sillenite-type Bi12GeO20 by DFT (LDA) → a-axis lattice constant 9.991 Å; vs expt.: a = 10.146 Å (cubic, 298 K)
K3GdF6 (P21/c) by PBE+D3 → maximum phonon frequency at Γ with the non-analytical term correction 446 cm⁻¹
KAg2SbS3 (P-1), on the r2SCAN structure by LC-ωPBE → calculated lowest direct bandgap 7.22 eV
monoclinic MoO2 (P21/c) by r2SCAN+D3 → Mo spin magnetic moment ms 0.00 μ_B
V2AlC MAX phase (P63/mmc) by DFT-r2SCAN → mean atomic volume 11.8 Å³/atom
YBCO (Ba2YCu3O7) by r2SCAN+rVV10 → longitudinal sound velocity 5.88 km/s, transverse sound velocity vt 3.24 km/s, θD 452 K; vs expt.: longitudinal speed of sound 4.2 km/s (ceramic, 300 K), transverse speed of sound 2.6 km/s (ceramic, 300 K), Debye temperature 375 K (ceramic, calorimetric, unirradiated)
AlNi2Ta (Fm-3m) by DFT-r2SCAN → heat of formation -0.47 eV per atom
Ti2InC (P63/mmc) by RPBE (remark: the same as without the splitting, since it is a metal in RPBE) → maximum phonon frequency at Γ with the non-analytical term correction 609 cm⁻¹
molybdite (molybdenum(VI) oxide) by r2SCAN0 → heat of formation -1.95 eV per atom; vs expt.: formation enthalpy -745.17 kJ/mol (orthorhombic, 298.15 K, combustion calorimetry)
iron disilicide (Cmce) by PBE0 → calculated lowest direct bandgap 2.44 eV; vs expt.: smallest direct gap 0.87 eV (β, 298 K, optical measurements)
Ge3Ti5 (P6_3/mcm) by HSE06+D3 → magnetic moment per atom 0.00 μ_B/atom
alunite (Al3H6KO14S2), on the r2SCAN structure by RPA (remark: Reuss's bound; only a stand-in for this quantity) → incompressibility 55 GPa